DFT results

Y3Ru2Ni in P4/mmm by LDA (VWN) -> density of states within about 0.2 eV of the Fermi level 0.392 states/eV per atom
orthorhombic MnFePd₂PtNi₃ in Pmmm by PBEsol -> mean distance from Pd to its 12 nearest neighbours 2.609 Å
rhombohedral Ca₄Pd₂Au in R-3m, (0001) facet, d_slab = 8.1 Å by HSE06 -> work function 2.6 eV
MgCd4Hg3S8 in P3m1, Zn substituting for Hg (site 3 of 3), 1 in 9 by r2SCAN -> substitution energy -1.5 eV
monoclinic HfTeSe₄ in C2/m by r2SCAN+D3(BJ) -> mean electron effective mass 0.15 electron masses
monoclinic AuAlS₂ in C2/c, (001) facet, d_slab = 5.8 Å by r2SCAN+SOC -> ionization potential 6.0 eV
monoclinic Cu₂ZrSe₃ in P2₁/m by r2SCAN+D3(BJ) -> formation energy -0.8 eV per atom
cubic Ta₄SiSe₈ in F-43m, (001) facet, d_slab = 10.3 Å by rVV10 (remark: doubtful: it includes the strain energy of another functional's geometry) -> surface energy 0.5 J/m²
tetragonal IrRhNi₂Al₄ in P4/mmm by BLYP -> density of states within about 0.4 eV of the Fermi level 0.399 states/eV per atom
tetragonal Mg₂TeSe in P4/mmm by M06-SX -> computed band gap 1.7 eV
TiNi3 in I4/mmm, (100) surface, 7.1 Å film by r2SCAN -> work function 4.4 eV
tetragonal Sc₂ZnAl₂ in P4/mbm, (100) facet, d_slab = 9.8 Å by PBEsol -> density of states within about 0.2 eV of the Fermi level 0.890 states/eV per atom